Simulation summary

With r2SCAN+rVV10, we obtain for the etch step HBr(g) → Br (on 3 Ag) + H (on 3 Ag) (HBr breaking its H-Br bond) on bare silver (111) facet (1.15 nm² surface cell) a bromine-hydrogen distance in the transition-state geometry, for the bond that breaks of 1.76 Å and a lower bound on the barrier's imaginary frequency along the reaction coordinate at the transition state of 690 cm⁻¹. With r2SCAN+rVV10, we obtain for the reaction Br* + H* → HBr(g) (recombinative desorption) at the two atoms of one dimer (Ge-Br and Ge-H) on otherwise chlorine-terminated Si(001)-2×1 surface (2.36 nm² supercell) a TS bond length of the new Br-H bond of 1.48 Å, a saddle-point distance R(Ge···H) of the bond broken in the reaction of 2.49 Å and a saddle-point distance R(Ge···Br) of the bond broken in the reaction of 2.70 Å.